| Compound | Case | Method | Remark | Result |
|---|---|---|---|---|
| a free-standing (010) film of 6 cation layers cut from brookite (Pbca) TiO2 | indexed on a 9.2 × 5.4 × 5.1 Å cell, with 2 H2O taken up on each face per 47 Å² cell | r²SCAN+rVV10 | not checked against measurements | change from the bulk in the spacing between cation layers 1 and 2 (counted from the surface, mean of both faces) -0.4 %; change from the bulk in the spacing between cation layers 2 and 3 (counted from the surface, mean of both faces) 0.1 %; change from the bulk in the spacing between cation layers 3 and 4 (counted from the surface, mean of both faces) 0.0 % |
| substrate-free cubic CeO2 film (Fm-3m fluorite phase, (111) orientation, 5 cation layers) | with 3 HCl taken up on each face per 51 Å² cell | r²SCAN+rVV10 | not checked against measurements | change from the bulk in the spacing between cation layers 1 and 2 (counted from the surface, mean of both faces) 0.0 %; change from the bulk in the spacing between cation layers 2 and 3 (counted from the surface, mean of both faces) 0.0 % |
| unsupported w-GaN(0001) film (P6_3mc, 6 cation layers) | 2×2 cell, with 1 × (F⁻ added on the positive face and H⁺ added on the negative face) per 35 Å² cell | r²SCAN+rVV10 | not checked against measurements; the relaxation didn't fully converge; without spin, though a triplet is lower in r2SCAN+rVV10; it may have no barrier to the lower form; only metastable | change from the bulk in the spacing between cation layers 1 and 2 (counted from the polarization's positive face) -1.1 %; change from the bulk in the spacing between cation layers 2 and 3 (counted from the polarization's positive face) -0.3 %; change from the bulk in the spacing between cation layers 3 and 4 (counted from the polarization's positive face) -0.5 %; change from the bulk in the spacing between cation layers 4 and 5 (counted from the polarization's positive face) -0.4 %; change from the bulk in the spacing between cation layers 5 and 6 (counted from the polarization's positive face) 0.0 % |